Calculated properties

crystal, space group, theory, remark, net spin moment [μ_B/atom]
cadmium gallium telluride, I-42m, r²SCAN+rVV10, -, 0.00
lithium borofluoride, I4_1/amd, r²SCAN+rVV10, -, 0.00
magnesium metagermanate, R3c, r²SCAN+rVV10, -, 0.00
Li2SrSnS4, I-42m, r²SCAN+rVV10, -, 0.00
LiMg2Au, P63/mmc, r2SCAN, -, 0.00
CaNi2Si, Pnma, r2SCAN, -, 0.00
Au2SbP2, C2/m, r2SCAN, -, 0.00
Li2GeP2, Fdd2, r2SCAN, -, 0.00
spinel sodium wolframate, -, PBE0, -, 0.00
MnCrTe2Cl, R3m, r²SCAN+rVV10, the magnetic order is undecided, 1.60
NbS2I2, C2/m, r²SCAN+D3, -, 0.00
Ba5Ta4S15, C2/m, r²SCAN+rVV10, -, 0.00
Re2SeS3, P-1, r2SCAN, -, 0.00
potassium tetrafluoroargentate, I4/mcm, r2SCAN, -, 0.00
BaRuIrAs2, I-4m2, r²SCAN+rVV10, -, 0.00
KNaTiO3, Cmcm, r²SCAN+rVV10, -, 0.00